Compound & Space group & Case & Functional & Remark & Surface energy [J/m²] \\
\hline
Pd$_{12}$Co$_{3}$Ti$_{4}$Sc & R3m, no. 160 & (0001) face & r2SCAN & - & 1.6 \\
Sr4Be3Si20 & Pm-3n & (211) surface & r2SCAN & - & 1.0 \\
MnCaO$_{3}$ & Pnma, no. 62 & (101) face & r2SCAN & may be polar & 1.4 \\
In$_{3}$Pd$_{2}$Co$_{4}$Hf$_{3}$ & I4/mmm, no. 139 & (001) face, alternative slab cut & r2SCAN & - & 1.8 \\
LiScTe2 & P-3m1 & (01-11) surface & r2SCAN+rVV10 & - & 0.6 \\
CsCl-type PdMg & Pm$\bar{3}$m, no. 221 & (110) face & r2SCAN & - & 1.2 \\
GaNi$_{6}$Co & P4/mmm, no. 123 & (113) face & r2SCAN & - & 2.2 \\
AlCo$_{4}$Fe$_{2}$Ge & R$\bar{3}$m, no. 166 & (11$\bar{2}$0) face & r2SCAN & - & 2.3 \\
Re$_{2}$Cr$_{2}$LiF$_{15}$ & P6$_{3}$22, no. 182 & (10$\bar{1}$0) face & r2SCAN+U & may be polar & 0.8 \\
Ti$_{2}$BC & Cmcm, no. 63 & (101) face & r2SCAN & - & 2.2 \\
Y$_{3}$BO$_{3}$N$_{2}$ & P$\bar{6}$m2, no. 187 & (11$\bar{2}$0) face & r2SCAN & - & 1.1 \\
Al$_{3}$MnTh$_{2}$ & P6$_{3}$/mmc, no. 194 & (20$\bar{2}$1) face & r2SCAN & - & 1.4 \\
Mn$_{4}$NbP$_{5}$ & P$\bar{6}$m2, no. 187 & (10$\bar{1}$0) face & r2SCAN & perhaps lowered by a distortion & 1.4 \\
TcAs$_{3}$ & Pnma, no. 62 & (201) face & r2SCAN & - & 1.1 \\
Ga$_{2}$Fe$_{6}$Nb$_{3}$Zr & P3m1, no. 156 & (10$\bar{1}$2) face & r2SCAN & - & 2.5 \\
Mo$_{4}$W$_{3}$Nb$_{2}$ & P$\bar{3}$m1, no. 164 & (11$\bar{2}$1) face & r2SCAN & - & 3.4 \\
GaFe$_{6}$Mn & P$\bar{6}$m2, no. 187 & (20$\bar{2}$1) face & r2SCAN & - & 2.1 \\
Ir$_{4}$As$_{3}$ & Pnma, no. 62 & (111) face & r2SCAN & - & 1.1 \\
Au$_{2}$LaNaAs$_{2}$ & Pnnm, no. 58 & (201) face & r2SCAN+rVV10 & - & 0.9 \\
SnPbS$_{2}$ & R$\bar{3}$m, no. 166 & (0001) face & r2SCAN+rVV10 & - & 0.3 \\
BeCo$_{2}$B & P$\bar{6}$m2, no. 187 & (0001) face & r2SCAN & - & 2.3 \\
Pd$_{5}$CoSi$_{3}$ & Amm2, no. 38 & (140) face & r2SCAN & - & 1.5 \\
Mn$_{7}$VC & P4/mmm, no. 123 & (110) face & r2SCAN & - & 1.6 \\
Ca$_{2}$BN$_{2}$H & Pnma, no. 62 & (110) face & r2SCAN & - & 0.8 \\